DFT results

According to HSE03, substitutional La on the Y site in tetragonal Y₂RuAgC (yttrium ruthenium silver carbide) in P4/mmm, No. 123 (1-in-12 replacement) has a N(E) within ~0.4 eV of E_F of 0.395 states/eV per atom.
At the v2-sregTM level, CaVGe3 in P63/mmc shows a N(E) within ~0.2 eV of E_F of 0.396 states/eV per atom.